{"formula": "AlMe2Cl adsorbed on bare Nb(110)", "case": "coverage 0.81 per nm², intact", "xc": "rev-vdW-DF2", "remark": "at best metastable, as a reacted form is lower in r2SCAN+rVV10", "closest bonding distance of adsorbate Cl to surface Nb [angstrom]": 2.51}